Simulation summary

AlSc$_4$InN$_6$ in P3m1, No. 156 by GGA-PBEsol → electron effective mass 0.33 m₀
AlGa4As5 in R3m by AK13 → electron effective mass 0.10 m₀
AgLiMgO$_2$ in C2/m, No. 12 by vdW-DF-cx → electron effective mass 0.34 m₀
KRbGa$_2$F$_6$ in P1, No. 1 by r²SCAN → electron effective mass 1.00 m₀
In$_4$AlP$_4$As in Imm2, No. 44 by r²SCAN → electron effective mass 0.10 m₀
KCd$_2$AlS$_4$ in I$\bar{4}$2m, No. 121 by r²SCAN → electron effective mass 0.21 m₀
Y$_2$VPO$_8$ in I$\bar{4}$m2, No. 119 by HLE16 → electron effective mass 2.60 m₀
RbBe$_4$As$_3$ in P4/mmm, No. 123 by GGA-PBEsol → electron effective mass 0.37 m₀
SrGa$_2$B$_2$O$_7$ in R32, No. 155 by r²SCAN → electron effective mass 0.55 m₀
MgHgZn$_3$Se$_5$ in R3m, No. 160 by r²SCAN → electron effective mass 0.11 m₀
AgAlSSe in I2$_1$2$_1$2$_1$, No. 24 by HSE06 → electron effective mass 0.20 m₀
Cs$_2$CaI$_3$Cl in Immm, No. 71 by HSE06 → electron effective mass 0.34 m₀
magnesium gallium lead nitride MgGa2PbN4 in I-42m by r2SCAN+rVV10 → electron effective mass 0.12 m₀
ScGaAlN$_3$ in P3m1, No. 156 by GGA-PBEsol → electron effective mass 0.46 m₀
Cu2CdGeSeS3 in P1 by r²SCAN → electron effective mass 0.12 m₀
TiAs$_2$O$_6$F$_2$ in P$\bar{3}$m1, No. 164 by optB86b-vdW (remark: doubtful) → electron effective mass 0.96 m₀
Ag2BeGeSe4 in I-4 by GGA-PBEsol → electron effective mass 0.09 m₀
Cd4SSeTe2 in Amm2 by mBEEF → electron effective mass 0.11 m₀
MgZn$_4$SeTe$_4$ in Imm2, No. 44 by TASK → electron effective mass 0.18 m₀
MgZn$_5$CdSe$_7$ in Cm, No. 8 by GGA-PBEsol → electron effective mass 0.10 m₀
CdPO$_2$Cl in P2$_1$/m, No. 11 by GGA-PBEsol → electron effective mass 1.27 m₀
Zn2HfO4 in Imma by HISS → electron effective mass 0.36 m₀
Ba2Ag5LaSe5S in Cm by r²SCAN → electron effective mass 0.63 m₀
SrSnF$_6$ in R$\bar{3}$, No. 148 by r²SCAN → electron effective mass 0.71 m₀